formula & space group & method & result \\
\hline
Cl₉CuMg₂Rb₃ & #12 & r2SCAN+rVV10 & hole mass (along b) 0.98 m_e \\
AgO₆PtPu & #163 & r2SCAN & hole mass (in the ab plane) 2.1 m_e; hole mass (along c) 1.2 m_e \\